{"formula": "Ag₃MnP₂O₈", "sg": "P-1, triclinic", "case": "neutral O interstitial, supercell of 42 atoms", "xc": "N12", "maximum local spin moment [Bohr magnetons]": 3.559}
{"formula": "cubic K₂SiF₆", "xc": "DFT-LDA", "enthalpy of formation [eV per atom]": -3.38, "experimental value": "formation enthalpy = -2956 kJ/mol (298 K)"}
{"formula": "Mo₅Cr₄", "sg": "I4/mmm, tetragonal", "case": "neutral Cr vacancy defect, 27-site supercell, μ_Cr at the Cr-rich limit", "xc": "r²SCAN", "remark": "doubtful", "formation energy E_f [eV]": 2.79}
{"formula": "W₂VReS₈", "sg": "Pmm2, orthorhombic", "case": "neutral vanadium on the W site (site 1 of 2), vs. pure elements, 24 atoms/cell", "xc": "r2SCAN+D3(BJ)", "formation energy E_f [eV]": -0.17}
{"formula": "Fe2P-type Pt₂Ge", "sg": "P-62m, hexagonal", "xc": "r²SCAN", "D(E) averaged from about 0.4 eV below to about 0.4 eV above EF [states/eV per atom]": 0.239}
{"formula": "La₃Y₂LuO₉", "sg": "P3m1, trigonal", "xc": "GGA-PBEsol", "calculated largest gap near EF [eV]": 1.750, "calculated occupied-unoccupied gap [eV]": 1.750}
{"formula": "MgCd₂ZnSe₄", "sg": "P-42m, tetragonal", "case": "neutral Mg on the Zn site, vs. pure elements, 32 atoms/cell", "xc": "WC", "remark": "doubtful: it includes the strain energy of another functional's geometry", "formation energy E_f [eV]": -1.41}
{"formula": "CdHgSSe(100) surface", "sg": "Pmn2₁, orthorhombic", "case": "4.2 Å thin film", "xc": "HSE", "average nearest-neighbor distance [Å]": 2.489, "film thickness measured between the outermost atomic centers [Å]": 2.663, "shortest nearest-neighbor distance [Å]": 2.449}